Simulation summary

amorphous-phase InGaZnO$_4$, O atom (bonded to 2 In and 1 Zn; 2.89 Å from the defect) at an O vacancy holding one H (charge -1; as H on metal; the missing O was bonded to 3 In and 1 Ga; nearest metals In at 1.6 Å, In at 1.8 Å, In at 2.2 Å, Zn at 3.5 Å and Ga at 3.6 Å) | r²SCAN (remark: such values missed their lab check; a learned potential made the glass; metals trap two of the electrons, and in HSE06 such forms are almost never as stable as charge +1) | C_Q(¹⁷O): 5.07 MHz | quadrupolar asymmetry: 0.56